Simulation summary

At the HSE06 level, a slab cut parallel to the (010) plane of IrRh₂In₃ (about 13 Å thick ({110} on the underlying cubic axes)) shows a density of states within about 0.2 eV of the Fermi level of 0.382 states/eV per atom. According to PBEsol, CuNiO2 [I4122] has a volume of 10.1 Å³ per atom. At the rev-vdW-DF2 level, an O_N center (site 3 of 6) in Ta₃Nb₄CN₆ [#107] (16.7% O) shows a density of states within about 0.4 eV of the Fermi level of 0.415 states/eV per atom. At the PET-OMat-S (machine-learned potential) level, Mg₃Ni₂In₂ [#166] (remark: without LO-TO splitting) shows a top optical phonon of 296 cm⁻¹. At the PBEsol level, the (1 1 0) surface of rock salt PbS (12.5 Å film) shows a calculated smallest direct gap of 0.973 eV. As measured, bulk PbS (rocksalt, Fm-3m) has a smallest direct gap of 0.41 eV (300 K, direct). At the r2SCAN level, Cs₄RhO₄ [#12] shows a net moment of 0.33 μB per atom. At the MACE-MPA-0 (machine-learned potential) level, the (1 0 0) surface of Co₃Ni₂O₈ [#12] (13.3 Å film) shows a surface energy of 1.03 J/m². At the r2SCAN+D3(BJ)-ATM+SOC level, a 2D sheet of In₃Se₄ [#166] (1 layer) shows a density of states within about 0.2 eV of the Fermi level of 0.163 states/eV per atom. At the LDA level, CaRuRhC2 [I-4m2] shows a density of states within about 0.4 eV of the Fermi level of 0.351 states/eV per atom. At the HSE06 level, a Ru_Rh center in Ti₂Rh [#139] (1 in 9) (remark: doubtful) shows a substitution energy of 0.26 eV. According to HISS, a Ga_Ni center in PdNiGe [#129] (1 in 8) has a density of states within about 0.4 eV of the Fermi level of 0.293 states/eV per atom. At the MS-PBEl level, Fe5Al3 [Cmmm] shows a calculated band gap of 0.00 eV.